Simulation summary

Formula	Symmetry	System	Theory	Slab thickness between the outermost non-H nuclei [Å]	Smallest separation between two non-hydrogen atoms [Å]
orthorhombic ordered Si0.5Ge0.5(0 1 0) surface	Ama2	11.1 Å film, hydrogen-capped	GGA-PBEsol	9.732	2.342
Ge(0 0 1) surface	-	5.7 Å film, hydrogen-capped	GGA-PBEsol	4.169	2.439
diamond cubic Si	Fd-3m	(111) surface, 9.5 Å film, hydrogen-capped	GGA-PBE	7.047	2.361